DFT results

compound & space group & system & method & result \\
\hline
MoAs & Pnma & on the lattice of FeAs & PBE & mean distance to the nearest neighbour 2.415 Å; mean distance from the Mo site to its 6 nearest neighbours 2.455 Å \\
TiPtPd₂Si₄ & Pm & sheared by +2.25% between the [010] and [001] axes & PBE & mean distance to the nearest neighbour 2.490 Å; shortest distance from Si to its first shell of neighbours 2.470 Å; longest distance from Si to its first shell of neighbours 2.762 Å \\
SiGe₂N₄ & P2₁/m & sheared by +4.5% between the [001] and [010] axes & PBEsol & mean distance to the nearest neighbour 1.783 Å; shortest distance from N to its first shell of neighbours 1.736 Å; longest distance from N to its first shell of neighbours 1.866 Å \\
H₂YGaO₄ & Pm & -3% (001) biaxial strain, out-of-plane dimension fixed & PBE & mean distance to the nearest neighbour 1.411 Å; shortest distance from H to its first shell of neighbours 1.031 Å; longest distance from H to its first shell of neighbours 1.038 Å \\
Ba₃MgP₂O & P4/mmm & at the lattice parameters of Ba₃CdP₂O & PBE & mean distance to the nearest neighbour 2.565 Å; mean distance from the Mg site to its 2 nearest neighbours 2.380 Å \\
Ga₂AlBN₄ & Pm & -3% (001) biaxial strain, out-of-plane dimension fixed & PBEsol & mean distance to the nearest neighbour 1.719 Å; shortest distance from N to its first shell of neighbours 1.556 Å; longest distance from N to its first shell of neighbours 1.900 Å \\
PbPS₃ & - & two-dimensional crystal, biaxial strain ε_∥ = +2% & PBE & mean distance to the nearest neighbour 2.253 Å; height between the outermost atoms 3.416 Å; shortest distance from S to its first shell of neighbours 2.055 Å; longest distance from S to its first shell of neighbours 2.055 Å \\
WMoSe₂Te₂ & P3m1 & +2.25% (0001) biaxial strain, out-of-plane dimension fixed & rVV10 & mean distance to the nearest neighbour 2.676 Å; shortest distance from Mo to its first shell of neighbours 2.618 Å; longest distance from Mo to its first shell of neighbours 2.758 Å \\
MnCo₂Pd & Pmm2 & at the lattice parameters of MnCo₂Ni & PBE & mean distance to the nearest neighbour 2.375 Å; mean distance from the Pd site to its 12 nearest neighbours 2.545 Å \\
Ge₅SiN₈ & Pm & +2% [001] uniaxial strain, lateral dimensions fixed & PBE & mean distance to the nearest neighbour 1.830 Å; shortest distance from Ge to its first shell of neighbours 1.842 Å; longest distance from Ge to its first shell of neighbours 1.907 Å \\
Sr₆CN₂Te & P4/mmm & at the lattice parameters of Sr₆CN₂Se & PBEsol & mean distance to the nearest neighbour 2.687 Å; mean distance from the Te site to its 12 nearest neighbours 3.681 Å \\
ScSbS₃ & - & two-dimensional crystal & PBEsol & mean distance to the nearest neighbour 2.584 Å; height between the outermost atoms 6.126 Å; lattice constant a 3.780 Å; mean distance from the Sc site to its 6 nearest neighbours 2.601 Å \\